r2SCAN ΔSCF on r2SCAN+rVV10 geometries gives an I atom (bonded to 3 W of the surface) of reacted TiI4 (split into I3Ti (on W) and I (on W)) on W(110) (clean surface) (coverage 0.88 per nm²) (remark: not checked against measurements; other products may be lower) a core-level I 3d5/2 binding-energy shift (relative to I bonded to Ti in gaseous titanium tetraiodide, after adding the adsorbate-free surface's work function) of -0.80 eV, an initial-state part of the I 3d5/2 shift (relative to I bonded to Ti in gaseous titanium tetraiodide, after adding the adsorbate-free surface's work function) of 1.54 eV and a final-state (screening) part of the I 3d5/2 shift (relative to I bonded to Ti in gaseous titanium tetraiodide, after adding the adsorbate-free surface's work function) of -2.34 eV.

r2SCAN ΔSCF on r2SCAN+rVV10 geometries gives an I atom (bonded to In of the surface) of reacted SiH2I2 (split into H2ISi (on As) and I (on In)) on bare In0.5Ga0.5As(110) (coverage 0.69 per nm²) (remark: not checked against measurements; the alloy is an ordered stand-in; other products may be lower) a chemical shift ΔE$_b$ of the iodine 3d5/2 binding energy relative to iodine bonded to silicon in SiH$_2$I$_2$ vapour of -2.89 eV, an initial-state component of the I 3d5/2 binding energy shift with respect to I bound to Si in gaseous SiH$_2$I$_2$ of -0.90 eV and a screening contribution to the I 3d5/2 binding energy shift with respect to I bound to Si in gaseous SiH$_2$I$_2$ of -1.99 eV.